Simulation summary

We ran r2SCAN on SrCaLa2In4 in R-3m and found that its states at the Fermi level per eV per atom of its element (Sr 4d) is 0.50, its states at the Fermi level per eV per atom of its element (Ca 3d) is 0.37, its states at the Fermi level per eV per atom of its element (La 5d) is 0.72, its states at the Fermi level per eV per atom of its element (La 4f) is 0.14, its states at the Fermi level per eV per atom of its element (In 5s) is 0.044 and its states at the Fermi level per eV per atom of its element (In 5p) is 0.47.